First-principles data

Co₃As in Pm-3n; PBEsol; formation enthalpy 0.07 eV per atom
HfCu₂Se₃ in C2/m; PET-OMat-S (machine-learned potential); formation enthalpy -0.73 eV per atom
AgCuAl2S4 in I-42m; LDA (remark: doubtful: it includes the strain energy of another functional's geometry); formation enthalpy -0.86 eV per atom
Co₂Ag₃Ti₃ in R-3m; SevenNet-l3i5 (machine-learned potential); formation enthalpy 0.18 eV per atom
MgGaInO₄ in R3m; rVV10 (remark: doubtful: it includes the strain energy of another functional's geometry); formation enthalpy -2.17 eV per atom
Ni₃CoCa₂ in C2/m; PBEsol; formation enthalpy -0.08 eV per atom
ZnAg₂SiSSe₃ in Cm; LDA (remark: doubtful: it includes the strain energy of another functional's geometry); formation enthalpy -0.32 eV per atom
Co4ZnAl3 in P4/mmm; PBEsol; formation enthalpy -0.48 eV per atom
ZrMoCN in P4mm; PET-OMat-S (machine-learned potential); formation enthalpy -0.68 eV per atom
AlB₄N₅ in I-4; SevenNet-l3i5 (machine-learned potential); formation enthalpy -1.08 eV per atom
Sr2CoPt3Si4 in P-4m2; PBEsol; formation enthalpy -0.85 eV per atom
TaAsS in Immm; PET-MAD-S 1.6 (machine-learned potential); formation enthalpy -0.79 eV per atom